DFT results

With DFT (r2SCAN), we obtain for orthorhombic Hf2PdPt5 (space group Pbam) an absorption of a small sphere in water (400 to 700 nm) of 6.5 μm²/μm³ and an absorption of a small sphere in water (700 to 1350 nm) of 1.2 μm²/μm³.
Calculations on monoclinic BiIn4Mg3 (space group C2/m) with DFT (r2SCAN) yield an absorption of a small sphere in water (400 to 700 nm) of 6.2 μm²/μm³ and an absorption of a small sphere in water (700 to 1350 nm) of 1.6 μm²/μm³.
With DFT (r2SCAN), we obtain for hexagonal Ge2SiTi3Zr3 (space group P-62m) an absorption of a small sphere in water (400 to 700 nm) of 15 μm²/μm³ and an absorption of a small sphere in water (700 to 1350 nm) of 3.8 μm²/μm³.
Calculations on cubic Ag2MgTi (space group Fm-3m) with DFT (r2SCAN) yield an absorption of a small sphere in water (400 to 700 nm) of 20 μm²/μm³ and an absorption of a small sphere in water (700 to 1350 nm) of 6.1 μm²/μm³.
With DFT (r2SCAN), we obtain for trigonal Ag2InMg7 (space group P3m1) an absorption of a small sphere in water (400 to 700 nm) of 10 μm²/μm³ and an absorption of a small sphere in water (700 to 1350 nm) of 5.3 μm²/μm³.
Calculations on tetragonal Ge4SnSr2Zn3 (space group P-4m2) with DFT (r2SCAN) yield an absorption of a small sphere in water (400 to 700 nm) of 12 μm²/μm³ and an absorption of a small sphere in water (700 to 1350 nm) of 4.5 μm²/μm³.
With DFT (r2SCAN), we obtain for hexagonal In3IrPtY3 (space group P-6) an absorption of a small sphere in water (400 to 700 nm) of 19 μm²/μm³ and an absorption of a small sphere in water (700 to 1350 nm) of 4.9 μm²/μm³.
With DFT (r2SCAN), we obtain for tetragonal AgAl2Au7 (space group I4/mmm) an absorption of a small sphere in water (400 to 700 nm) of 23 μm²/μm³ and an absorption of a small sphere in water (700 to 1350 nm) of 1.4 μm²/μm³.
With DFT (r2SCAN), we obtain for tetragonal Al2AuFe (space group P4/mmm) an absorption of a small sphere in water (400 to 700 nm) of 16 μm²/μm³ and an absorption of a small sphere in water (700 to 1350 nm) of 5.0 μm²/μm³.
With DFT (r2SCAN), we obtain for V4Ru5In (space group P4/mmm) an absorption of a small sphere in water (400 to 700 nm) of 7.2 μm²/μm³ and an absorption of a small sphere in water (700 to 1350 nm) of 2.9 μm²/μm³.
With DFT (r2SCAN), we obtain for hexagonal Bi3Hf5Zn (space group P63/mcm) an absorption of a small sphere in water (400 to 700 nm) of 14 μm²/μm³ and an absorption of a small sphere in water (700 to 1350 nm) of 4.4 μm²/μm³.
With DFT (r2SCAN), we obtain for Sc3MgRh2 (space group P4/mmm) an absorption of a small sphere in water (400 to 700 nm) of 22 μm²/μm³ and an absorption of a small sphere in water (700 to 1350 nm) of 7.4 μm²/μm³.